Computed values

formula & case & functional & rise of the S (at 8.13 fs) [Å] & rise of the S (at 17.01 fs) [Å] & rise of the S (at 25.47 fs) [Å] & rise of the S (at 37.99 fs) [Å] & rise of the S (at 54.43 fs) [Å] & rise of the S (at 71.41 fs) [Å] \\
\hline
surface obtained by adding 5.1 S atoms per nm² to bare Mo(100) & recoil ejection of S from the surface, 7.471 eV primary knock-on atom S in the topmost position, 5 S–Mo bonds to the slab, directed along the normal toward vacuum, 0.79 nm² cell, 0 K, one simulation & r2SCAN molecular dynamics & 0.54 & 1.07 & 1.51 & 2.04 & 2.57 & 3.01 \\